Computed values

| compound | symmetry | method | remark | theoretical onset energy in excess of the band gap E_g [eV] | direct absorption onset at α = 10 μm⁻¹ [eV] | optical absorption coefficient for vertical transitions at a wavelength of 589 nm [per μm] | maximum theoretical PV efficiency for a 0.5-micrometer-thick absorber (direct absorption only) [%] |
|---|---|---|---|---|---|---|---|
| KMnS2 (potassium manganese sulfide) | C2/c | r2SCAN shifted to the HSE06 gap | - | 0.04 | 1.98 | 11 | 28.9 |
| Ca2ZnP2 (calcium zinc phosphide) | P63/mmc | r2SCAN shifted to the HSE06 gap | - | 0.46 | 2.03 | 13 | 25.0 |
| ordered Cs0.5K0.5FeI4 | C2/m | r2SCAN+U+rVV10 shifted to the HSE06 gap | - | 0.13 | 2.53 | 0.00 | 15.3 |
| NaTaO2 (sodium tantalum oxide) | P63/mmc | r2SCAN shifted to the HSE06 gap | - | 0.24 | 2.85 | 0.00 | 9.9 |
| BrOPa | C2/m | r2SCAN+rVV10 shifted to the HSE06 gap | - | 0.00 | 1.09 | 40 | 31.9 |
| KLiPbS2 (potassium lithium lead sulfide) | C2/m | r2SCAN+rVV10 shifted to the HSE06 gap | - | 0.16 | 3.40 | 0.00 | 8.6 |
| Tl3Er2ScTe6 (thallium erbium scandium telluride) | C2/m | r2SCAN+rVV10 shifted to the HSE06 gap | 4f levels left out | 1.21 | 2.46 | 1.2 | 8.3 |
| Br6ClSeTa3 | P3m1 | r2SCAN+rVV10 shifted to the HSE06 gap | - | 0.00 | 1.86 | 4.9 | 29.7 |